Calculated properties

We ran DFT (PBEsol) on the (010) surface of Si3GeC2 (Cc) (15.2 Å film) and found that its WF is 4.9 eV.